Within r²SCAN+rVV10, the etch step (*N)2(*NH)SiF + HF(g) + iPrOH(g) → (*N)2SiF2···*NH2 + CH3(CH(CH3)(OH))(g) (HF adding across the Si-N back bond (to *NH), with iPrOH as the proton's relay) on β-Si3N4(0001) surface with 6.0 NH2 and 6.0 NH groups per nm² (simulation cell with a 1.50 nm² cross-section parallel to the surface) (remark: this method missed its lab check on barriers) is found to have a ΔE‡ relative to the adsorbed state of 1.30 eV, a ΔE_TS (relative to the separated reactants) of -0.14 eV, a reverse barrier from the adsorbed products of 0.52 eV and a highest overall barrier between any state and a later state, with the desorption step counted of 1.50 eV.
Within HSE06-D3(BJ)//r²SCAN+rVV10, the reaction O-Si(SiCl3)Cl2* + tBuOH → O-Si(SiCl3)Cl(OtBu)* + HCl (co-reactant's ligand exchange; following O-H* + Si2Cl6 → O-Si(SiCl3)Cl2* + HCl; the grafted Si is bonded to one O of the surface; SiCl3 = trichlorosilyl) on α-cristobalite SiO2(101) with a single-silanol surface concentration of 4.9 × 10¹⁴ cm⁻² (calculated in a cell of 1.63 square nanometers) (remark: r2SCAN+rVV10 missed its lab check on barriers; a higher saddle may lie on the way) is found to have an E_act from the largest minimum-to-saddle rise of 0.72 eV, a ΔE_TS (vs. separated reactants) of -0.13 eV, an E_b,rev (largest rise from a minimum to a transition state) of 0.64 eV and an overall barrier height including desorption, max(E_j − E_i) over all states i and later states j of 0.72 eV.